Calculated properties

With MACE-MPA-0 (machine-learned potential), we obtain for MgZnSiO4 (I212121) (+1.5% uniaxial strain along [010]) an energy relative to the unstrained cell of 0.494 meV/atom and a uniaxial stress, positive in tension of 0.921 GPa.
With rigid-ion Morse (force field), we obtain for Ba2SnTiO6 (#123) ((110) plane strained biaxially by +3%, remaining dimensions unchanged) an energy relative to the unstrained cell of 24.23 meV/atom and a mean in-plane stress, positive in tension of 8.872 GPa.
With DFT (PBEsol), we obtain for Pb4S3Se (Pmmm) (-3.6% biaxial strain in the (001) plane) an energy relative to the unstrained cell of 25.39 meV/atom and a mean in-plane stress, positive in tension of -4.464 GPa.
With PET-MAD-S 1.6 (machine-learned potential), we obtain for Mg5ZnO6 (#12) ((001) in-plane biaxial strain of -2%) an energy relative to the unstrained cell of 9.361 meV/atom and a mean in-plane stress, positive in tension of -8.296 GPa.
Calculations on Hf2ZrS6 (P-3m1) (-0.75% biaxial strain in the (0001) plane) with PBE+D3(BJ) yield an energy relative to the unstrained cell of 1.392 meV/atom and a mean in-plane stress, positive in tension of -1.297 GPa.
With GFN1-xTB (tight binding), we obtain for ordered Sn0.1Si0.9 (#119) ([001] axis strained uniaxially by -0.5%) an energy relative to the unstrained cell of 0.144 meV/atom and a uniaxial stress, positive in tension of -0.405 GPa.
With DFT (r2SCAN), we obtain for Al3AsSb2 (#156) ((11-20) in-plane biaxial strain of +1.5%) (remark: doubtful: it includes the strain energy of another functional's geometry) an energy relative to the unstrained cell of 10.54 meV/atom.
Calculations on ordered Hf0.5Ti0.5N (#123) ((100) in-plane biaxial strain of -1%) with PET-OMat-S (machine-learned potential) yield an energy relative to the unstrained cell of 3.180 meV/atom and a mean in-plane stress, positive in tension of -4.817 GPa.
Calculations on Cd5S2SeTe2 (#160) (-2.25% strain along [0001], no Poisson relaxation) with DFT-LDA yield an energy relative to the unstrained cell of 3.945 meV/atom and a uniaxial stress, positive in tension of -2.011 GPa.
With MACE-MPA-0 (machine-learned potential), we obtain for NbIrGe (#62) ((001) in-plane biaxial strain of +0.75%) an energy relative to the unstrained cell of 1.674 meV/atom and a mean in-plane stress, positive in tension of 2.219 GPa.
Calculations on Cd2HgZnSe4 (#8) ((001) in-plane biaxial strain of +1%) with PET-OMat-S (machine-learned potential) yield an energy relative to the unstrained cell of 1.088 meV/atom and a mean in-plane stress, positive in tension of 0.601 GPa.
Calculations on Ga2Al3P3As2 (Cm) (-4.5% biaxial strain in the (100) plane, other dimensions held) with SevenNet-0 (machine-learned potential) yield an energy relative to the unstrained cell of 54.33 meV/atom and a mean in-plane stress, positive in tension of -9.658 GPa.
With DFT (PBEsol), we obtain for Ni3GeSi2 (#6) ([001] axis strained uniaxially by +1%) (remark: doubtful: the k-mesh, or the interpolation on it, may be too coarse) an energy relative to the unstrained cell of 0.366 meV/atom and a uniaxial stress, positive in tension of 0.642 GPa.
Calculations on Li2TaNbO6 (#148) ([1-100] axis strained uniaxially by -2%) with DFT (PBEsol) yield an energy relative to the unstrained cell of 3.235 meV/atom and a uniaxial stress, positive in tension of -4.515 GPa.
With DFT (r2SCAN), we obtain for ordered In0.5Al0.5Sb (#115) ((001) in-plane biaxial strain of -1.5%) an energy relative to the unstrained cell of 3.470 meV/atom and a mean in-plane stress, positive in tension of -1.175 GPa.
With PET-OMat-S (machine-learned potential), we obtain for Al2NP (#156) ((0001) in-plane biaxial strain of +2.4%) an energy relative to the unstrained cell of 10.63 meV/atom and a mean in-plane stress, positive in tension of 4.511 GPa.